DFT results

r2SCAN predicts that V64BC15 in I-4m2, tetragonal (treated as non-magnetic) has an E_form of -0.24 eV per atom.

r2SCAN gives PdCu2 intermetallic in I4/mmm, tetragonal an E_form of -0.10 eV per atom.